Computed values

[r2SCAN] rhombohedral PtNiF6 (R-3, No. 148): net magnetic moment μ = 0.2 μ_B/atom; vs expt.: saturation moment per atom 0.136 μB (LiSbF6 type, 4.2 K, magnetization vs 1/H)
[r2SCAN] triclinic ReBi2YO8 (P-1, No. 2): net magnetic moment μ = 0.0 μ_B/atom
[r²SCAN+rVV10] Zn3AsICl2 (Pm): net magnetic moment μ = 0.0 μ_B/atom
[r2SCAN] Pt3In2 (R-3m): net magnetic moment μ = 0.0 μ_B/atom
[r2SCAN] orthorhombic Cu2Y (Imma, No. 74): net magnetic moment μ = 0.0 μ_B/atom
[r²SCAN+rVV10] 6R-PbI2: net magnetic moment μ = 0.0 μ_B/atom
[r²SCAN+rVV10] CsNi2P2 (I4/mmm): net magnetic moment μ = 0.0 μ_B/atom
[r2SCAN] orthorhombic ZrNa2F6 (Pmn21, No. 31): net magnetic moment μ = 0.0 μ_B/atom
[r²SCAN+U] tetragonal MnBi2O6 (P42/mnm, No. 136): net magnetic moment μ = 0.0 μ_B/atom
[r2SCAN] tetragonal PdLiH (P4/mmm, No. 123): net magnetic moment μ = 0.0 μ_B/atom
[r2SCAN] LaTaC2 (R-3m): net magnetic moment μ = 0.0 μ_B/atom
[r2SCAN] rhombohedral Pt6Y5Pr4 (R3, No. 146) (remark: 4f moments left out): net magnetic moment μ = 0.0 μ_B/atom
[r2SCAN] MgReF6 (R-3) (remark: the magnetic order is undecided): net magnetic moment μ = 0.4 μ_B/atom
[r2SCAN] Sr3Pd2As3 (Cmcm): net magnetic moment μ = 0.0 μ_B/atom
[r2SCAN] orthorhombic ThLaN2 (Pmmn, No. 59): net magnetic moment μ = 0.0 μ_B/atom
[r2SCAN] tetragonal CdK2O2 (I4/mmm, No. 139): net magnetic moment μ = 0.0 μ_B/atom
[r²SCAN+rVV10] rhombohedral Pd3Na2Ge (R-3m, No. 166): net magnetic moment μ = 0.0 μ_B/atom
[r²SCAN+rVV10] rhombohedral CuSr2O2Br (R-3m, No. 166): net magnetic moment μ = 0.0 μ_B/atom
[r2SCAN] Y2RuGe (Fm-3m): net magnetic moment μ = 0.0 μ_B/atom
[r2SCAN] trigonal MgPbTeO6 (P312, No. 149): net magnetic moment μ = 0.0 μ_B/atom
[r²SCAN+rVV10] cubic Ga4In3Pd3 (Im-3m, No. 229): net magnetic moment μ = 0.0 μ_B/atom
[r²SCAN+rVV10] alphaII-VO5P: net magnetic moment μ = 0.0 μ_B/atom
[PBE] cubic RuLa (Pm-3m, No. 221): net magnetic moment μ = 0.0 μ_B/atom
[r2SCAN] trigonal TiCoS2 (P-3m1, No. 164) (remark: the magnetic order is undecided): net magnetic moment μ = 0.2 μ_B/atom
[r²SCAN+rVV10] tetragonal ordered Hg0.25Zn0.75S (I-42m, No. 121): net magnetic moment μ = 0.0 μ_B/atom
[r2SCAN] orthorhombic GaYLa2O6 (Cmc21, No. 36): net magnetic moment μ = 0.0 μ_B/atom
[PBE] trigonal Al2LaGe2 (P-3m1, No. 164): net magnetic moment μ = 0.0 μ_B/atom
[r2SCAN] orthorhombic TlRu2Er2 (Cmmm, No. 65) (remark: 4f moments left out; the magnetic order is undecided): net magnetic moment μ = 0.2 μ_B/atom
[HSE06+D3] monoclinic GaCuTl2O3 (Cm, No. 8): net magnetic moment μ = 0.0 μ_B/atom
[r2SCAN] hexagonal ZnRh6SmAs3 (P-6m2, No. 187) (remark: 4f moments left out): net magnetic moment μ = 0.0 μ_B/atom
[r2SCAN] tetragonal VTi4Te4 (I4/m, No. 87): net magnetic moment μ = 0.0 μ_B/atom
[rev-vdW-DF2] rhombohedral ordered GaSe0.5S0.5 (R3m, No. 160): net magnetic moment μ = 0.0 μ_B/atom